Crystal  Case  Theory  Remark  Result
β-Si3N4(0001) with 6.0 OH and 6.0 NH per nm², carrying the product of O-H* + Ru(cymene)(chd) → O-Ru(cymene)(chd·H)*  reaction Ru(cymene)(chd·H)* + H2 → RuH(cymene)(chd·H)* + H* (with that H on an atom that held the fragment), 1.50 nm² cell  ωB97M-V//r2SCAN+rVV10  not checked against measurements; a lower path may exist; the slab has a lower form  E_TS − E_IS, with the adsorbed state as initial state (IS) 1.29 eV; ΔE‡ relative to the separated reactants 1.18 eV
TiN(100) (clean surface)  reaction [C4H9S]* + Mo(CO)6 → [C4H9S]Mo(CO)5* + CO at a full inhibitor layer of butanethiol (bound by BuSH → C4H9S* + ½ H2; 5.6 per nm²), 1.78 nm² cell  r2SCAN+rVV10  not checked against measurements; from a constrained structure, not a true saddle; its electronic state is in doubt; the reference layer relaxed to a lower form  E_TS − E_IS, with the adsorbed state as initial state (IS) 5.04 eV
amorphous SiO2 at an OH density of 4.1 per nm² on which Ru(cymene)(chd) has bound as O-Ru(cymene)(chd·H)* by taking H from a surface O-H*  reaction Ru(cymene)(chd·H)* + H2 → RuH(cymene)(chd·H)* + H* (with that H on an atom that held the fragment), 1.45 nm² cell  rev-vdW-DF2//r2SCAN+rVV10  not checked against measurements; a lower path may exist; one patch of a glass that a learned potential made; the precursor's own reaction is doubtful; the slab has a lower form  E_TS − E_IS, with the adsorbed state as initial state (IS) 1.06 eV; ΔE‡ relative to the separated reactants 0.93 eV
amorphous Si2N2O with 1.7 NH2, 3.4 OH and 3.4 NH per nm²  reaction O-H* + MoOCl4 → O-MoCl4(OH)*, 1.18 nm² cell  rev-vdW-DF2//r2SCAN+rVV10  r2SCAN+rVV10 missed its lab check on barriers; a lower path may exist; its edge-sharing tetrahedra may be unusually reactive; one patch of a glass that a learned potential made; the slab has a lower form  E_TS − E_IS, with the adsorbed state as initial state (IS) 1.06 eV; ΔE‡ relative to the separated reactants 0.09 eV
OH-terminated monoclinic HfO2(-111) (2.3 terminal and 2.3 bridging OH nm⁻²)  reaction O-H* + Hf(NEtMe)4 → O-Hf(NEtMe)3* + HNEtMe (Hf(NEtMe)4 = tetrakis(ethylmethylamido)hafnium), 1.31 nm² cell  optB88-vdW//r2SCAN+rVV10  r2SCAN+rVV10 missed its lab check on barriers  E_TS − E_IS, with the adsorbed state as initial state (IS) 0.23 eV; ΔE‡ relative to the separated reactants -2.03 eV
O-precovered W(110) (θ = 0.5 ML, threefold hollows, 2×1 structure)  reaction Ru(tmm)(CO)3 → Ru(CO)3* + tmm* (Ru(tmm)(CO)3 = tricarbonyl(trimethylenemethane)ruthenium), 1.13 nm² cell  optB88-vdW//r2SCAN+rVV10  r2SCAN+rVV10 missed its lab check on barriers; a bond of the adsorbed molecule is much longer than in the gas; a lower, reacted state exists; a structure isn't fully relaxed; the saddle covers only part of the step; the saddle may be that of another motion  E_TS − E_IS, with the adsorbed state as initial state (IS) 0.84 eV
Cu2O(100) with 5.6 bridging OH per nm² (a model of copper's native oxide), carrying the product of O-H* + RuCpEt(CO)2 → O-RuEt(CO)2* + CpH  reaction RuEt(CO)2* + H2 → RuH(CO)2* + C2H6, 1.43 nm² cell  optB88-vdW//r2SCAN+rVV10  not checked against measurements; a higher saddle may lie on the way; the path was followed in a higher electronic state; the precursor's own reaction is doubtful  E_TS − E_IS, with the adsorbed state as initial state (IS) 1.20 eV; ΔE‡ relative to the separated reactants 1.12 eV
amorphous InGaZnO4 surface bearing 6.9 OH groups per nm²  reaction [C6H5N]H* + Ru(EtCp)2 → [C6H5N]Ru(EtCp)* + EtCpH (Ru(EtCp)2 = bis(ethylcyclopentadienyl)ruthenium) at a full inhibitor layer of aniline (bound by aniline + OH* → C6H6N* + H2O; 4.3 per nm²), less one molecule per cell,, 1.16 nm² cell  r2SCAN+rVV10  not checked against measurements; a higher saddle may lie on the way; crowded by its periodic images; one patch of a glass that a learned potential made; the slab has a lower form  E_TS − E_IS, with the adsorbed state as initial state (IS) 4.27 eV
clean Ru(10-10)  reaction MoCl5 → MoCl4* + Cl*, 0.92 nm² cell  r2SCAN+rVV10  this method missed its lab check on barriers; r2SCAN+rVV10's magnetism here may be an artefact  E_TS − E_IS, with the adsorbed state as initial state (IS) 0.22 eV; ΔE‡ relative to the separated reactants -7.14 eV
Si0.5Ge0.5(100)(2×1) at 1 ML H coverage (one H on each dimer atom)  reaction Ge-H* + HfCp(NMe2)3 → Ge-Hf(C5H5)(NMe2)2* + HNMe2 (HfCp(NMe2)3 = (cyclopentadienyl)tris(dimethylamido)hafnium), 1.22 nm² cell  r2SCAN+rVV10  this method missed its lab check on barriers; one random arrangement of the alloy  E_TS − E_IS, with the adsorbed state as initial state (IS) 0.27 eV; ΔE‡ relative to the separated reactants -0.41 eV
bare Cu(111)  reaction MoO2(acac)2 → MoO(acac)2* + O* (MoO2(acac)2 = bis(acetylacetonato)dioxomolybdenum), 1.48 nm² cell  RPBE//r2SCAN+rVV10  r2SCAN+rVV10 missed its lab check on barriers; the path was followed in a higher electronic state  E_TS − E_IS, with the adsorbed state as initial state (IS) 2.05 eV; ΔE‡ relative to the separated reactants 2.88 eV
clean Mo(110)  reaction C8H20NSi* → CH2* + C7H18NSi* at a full inhibitor layer of butyl(dimethylamino)dimethylsilane (bound by SiMe2(nBu)(NMe2) → SiC8H20N* + ½ H2; 2.0 per nm²), 1.54 nm² cell  r2SCAN+rVV10  this method missed its lab check on layers' densities and losses; an unconfirmed saddle  activation energy E_a 0.26 eV
clean Co(0001)  reaction Ru(acac)2(CO)2 → C12H13O6Ru* + H* (by C-H scission; Ru(acac)2(CO)2 = bis(acetylacetonato)dicarbonylruthenium), 1.47 nm² cell  rev-vdW-DF2//r2SCAN+rVV10  r2SCAN+rVV10 missed its lab check on barriers; a higher saddle may lie on the way; an unconfirmed saddle; crowded by its periodic images; the adsorbed molecule has a nearly broken bond  E_TS − E_IS, with the adsorbed state as initial state (IS) 0.30 eV
Si(100)-(2×1), with one OH and one H on each dimer, and every OH on the same side of the row  reaction O-H* + Hf(MeCp)2Me(OMe) → O-Hf(MeCp)2Me* + MeOH (Hf(MeCp)2Me(OMe) = methoxo(methyl)bis(methylcyclopentadienyl)hafnium), 1.18 nm² cell  optB88-vdW//r2SCAN+rVV10  r2SCAN+rVV10 missed its lab check on barriers  E_TS − E_IS, with the adsorbed state as initial state (IS) 0.48 eV; ΔE‡ relative to the separated reactants -0.74 eV
OH-terminated a-MoO3 (4.1 OH/nm²) as a model for molybdenum native oxide  reaction Ru(tmm)(CO)3 → Ru(tmm)(CO)2* + CO (Ru(tmm)(CO)3 = tricarbonyl(trimethylenemethane)ruthenium), 1.46 nm² cell  rev-vdW-DF2//r2SCAN+rVV10  r2SCAN+rVV10 missed its lab check on barriers; an approximate top, which may be no true saddle; its electronic state is in doubt; one patch of a glass that a learned potential made  E_TS − E_IS, with the adsorbed state as initial state (IS) 1.52 eV; ΔE‡ relative to the separated reactants 0.86 eV
native-oxide model for ruthenium consisting of a disordered RuO2 layer on Ru(0001) with 3.8 OH per square nanometre  reaction Ru(EtCp)2 → Ru(EtCp)* + EtCp* (Ru(EtCp)2 = bis(ethylcyclopentadienyl)ruthenium), 1.57 nm² cell  optB88-vdW//r2SCAN+rVV10  r2SCAN+rVV10 missed its lab check on barriers; a lower path may exist; its electronic state is in doubt; one patch of a glass that a learned potential made; the saddle covers only part of the step  E_TS − E_IS, with the adsorbed state as initial state (IS) 1.54 eV; ΔE‡ relative to the separated reactants 0.23 eV
bare cubic TaN(100), distorted  reaction [C6H5N]H* + MoO2Cl2 → [C6H5N]MoO2Cl* + HCl at a full inhibitor layer of aniline (bound by aniline → C6H6N* + ½ H2; 3.9 per nm²), 1.54 nm² cell  rev-vdW-DF2//r2SCAN+rVV10  not checked against measurements; from a constrained structure, not a true saddle; its electronic state is in doubt; the adsorbed precursor is ionized, so this holds only at about one per cell; the ideal slab's distortion is peculiar to this cell  E_TS − E_IS, with the adsorbed state as initial state (IS) 2.76 eV
clean Ta(110)  reaction MoF6 → MoF4* + F* + F* (in which further bonds part too), 1.23 nm² cell  rev-vdW-DF2//r2SCAN+rVV10  r2SCAN+rVV10 missed its lab check on barriers; a higher saddle may lie on the way; a lower path may exist; from a constrained structure, not a true saddle; its electronic state is in doubt; other bonds change too; the adsorbed molecule has a nearly broken bond; the path was followed in a higher electronic state  E_TS − E_IS, with the adsorbed state as initial state (IS) 0.01 eV
amorphous WO3 with 4.1 OH per nm² (a model of tungsten's native oxide), carrying the product of Mo(PhEt)2 → Mo(PhEt)* + PhEt  reaction Mo(PhEt)* + H2 → MoH(PhEt)* + H* (with that H on an atom that held the fragment), 1.46 nm² cell  rev-vdW-DF2//r2SCAN+rVV10  not checked against measurements; a higher saddle may lie on the way; a lower path may exist; a spin crossing wasn't calculated; one patch of a glass that a learned potential made; the precursor's own reaction is doubtful  E_TS − E_IS, with the adsorbed state as initial state (IS) 0.83 eV; ΔE‡ relative to the separated reactants 0.72 eV
(0001)-oriented 4H-SiC whose topmost Si atoms each carry one chemisorbed H  reaction Si-H* + MoCl5 → Si-MoCl4* + HCl, 0.98 nm² cell  optB88-vdW//r2SCAN+rVV10  r2SCAN+rVV10 missed its lab check on barriers; from a constrained structure, not a true saddle; on the hexagonally stacked one of this polytype's two terraces  E_TS − E_IS, with the adsorbed state as initial state (IS) 2.07 eV; ΔE‡ relative to the separated reactants 1.58 eV
amorphous Al2O3 surface bearing 7.2 OH groups per nm²  reaction O-H* + MoO2(acac)2 → O-MoO2(acac)* + Hacac (MoO2(acac)2 = bis(acetylacetonato)dioxomolybdenum) at a full inhibitor layer of aniline (bound by aniline + OH* → C6H6N* + H2O; 4.5 per nm²), 1.11 nm² cell  optB88-vdW//r2SCAN+rVV10  not checked against measurements; a surface atom is drawn up, over an unknown barrier; crowded by its periodic images; from a constrained structure, not a true saddle; one patch of a glass that a learned potential made; the slab has a lower form  E_TS − E_IS, with the adsorbed state as initial state (IS) 5.33 eV